Calculated properties

orthorhombic CoIn2 intermetallic (space group Cmc2_1) (pressure: 7.5 GPa) was studied in r2SCAN+SOC (remark: doubtful: it includes the strain energy of another functional's geometry), where its enthalpy relative to the Fddd phase equals 113.2 meV atom⁻¹.